{"compound": "an extra Br atom in amorphous W2N", "system": "in one cell, at the most stable site, with nearby atoms W 2.59, W 2.59, N 2.84, N 2.90, N 2.95, N 2.96, W 2.97 Å away", "method": "DFT-r2SCAN", "remark": "a most stable site has a host atom moved to another place, and a lower one may have been missed; a learned potential made the glass", "Bader charge of Br [e]": -0.53, "rough partial volume of Br [Å³]": 14.4, "largest displacement of a host atom (one of N) [Å]": 2.06}